Calculated properties

Task: estimate the rVV10 result for Bi3SbTe4S2 (space group Pm, #6).
Answer: enthalpy of formation -0.31 eV atom⁻¹

Q: What does PBEsol give for Cd5PbS4Se2 (space group P3m1, #156)?
A: The enthalpy of formation is -0.55 eV atom⁻¹.

Task: estimate the HSE06 result for V2S3Te (space group P3m1, #156) (remark: doubtful: it includes the strain energy of another functional's geometry).
Answer: enthalpy of formation -0.92 eV atom⁻¹

Task: estimate the MACE-MPA-0+D3(BJ) (machine-learned potential) result for LiCu3O2 (space group P2, #3).
Answer: enthalpy of formation -0.78 eV atom⁻¹

Task: estimate the OFR2 result for HfTiGe2O8 (space group Cmmm, #65) (remark: doubtful: it includes the strain energy of another functional's geometry).
Answer: enthalpy of formation -2.53 eV atom⁻¹

Q: What does AM05 give for YSc2Cu3O6 (space group C2/m)?
A: The enthalpy of formation is -2.37 eV atom⁻¹.

Task: estimate the rVV10 result for Ca2Pd2CoNiP4 (space group C222) (remark: doubtful: it includes the strain energy of another functional's geometry).
Answer: enthalpy of formation -0.72 eV atom⁻¹

Task: estimate the r²SCAN+D4 result for ZnGa2Se3S (space group Cm, #8).
Answer: enthalpy of formation -0.80 eV atom⁻¹

Task: estimate the PET-MAD-S 1.6 (machine-learned potential) result for LiK2BiI6 (space group R3, #146).
Answer: enthalpy of formation -1.31 eV atom⁻¹

Q: What does r²SCAN-L give for Zr4Fe2Pt2Bi3Sb (space group C2, #5) (remark: doubtful: it includes the strain energy of another functional's geometry)?
A: The enthalpy of formation is -0.55 eV atom⁻¹.

Q: What does r2SCAN give for Ca2CuAuO4 (space group P4/mmm, #123)?
A: The enthalpy of formation is -1.76 eV atom⁻¹.

Task: estimate the HSE06 result for CdHgIn2F10 (space group P-1, #2) (remark: doubtful: it includes the strain energy of another functional's geometry).
Answer: enthalpy of formation -2.28 eV atom⁻¹

Q: What does HSE06 give for Ti4Rh3Au5 (space group C2/m, #12)?
A: The enthalpy of formation is -0.45 eV atom⁻¹.

Task: estimate the BEEF-vdW result for Ge5SSe4 (space group I4/mmm, #139).
Answer: enthalpy of formation -0.21 eV atom⁻¹

Q: What does r²SCAN+rVV10 give for HfCl2I2 (space group P2/c, #13)?
A: The enthalpy of formation is -1.75 eV atom⁻¹.

Task: estimate the RPA@r²SCAN result for SrAg2Se2 (space group P-3m1, #164).
Answer: enthalpy of formation -1.02 eV atom⁻¹

Task: estimate the r²SCAN-L result for BaMgBiH (space group P3m1, #156).
Answer: enthalpy of formation -0.75 eV atom⁻¹

Task: estimate the PET-OMat-S (machine-learned potential) result for BeHgMnSe3 (space group Imm2, #44) (remark: not the ground state).
Answer: enthalpy of formation -0.41 eV atom⁻¹

Q: What does r2SCAN give for CuHf3N4 (space group Pm-3m, #221)?
A: The enthalpy of formation is -1.52 eV atom⁻¹.

Task: estimate the PET-OMat-S (machine-learned potential) result for MoAl2 (space group Cmmm, #65).
Answer: enthalpy of formation -0.18 eV atom⁻¹

Q: What does HSE06 give for CaIrGaSi (space group R3m, #160) (remark: doubtful: it includes the strain energy of another functional's geometry)?
A: The enthalpy of formation is -0.68 eV atom⁻¹.

Q: What does PET-OMat-S (machine-learned potential) give for TaW2MoSi8 (space group Cmmm)?
A: The enthalpy of formation is -0.39 eV atom⁻¹.

Q: What does PBEsol give for In3Sn2PbSb3 (space group R3)?
A: The enthalpy of formation is -0.01 eV atom⁻¹.

Q: What does TPSS give for NaLiSe (space group P42/mmc, #131)?
A: The enthalpy of formation is -1.16 eV atom⁻¹.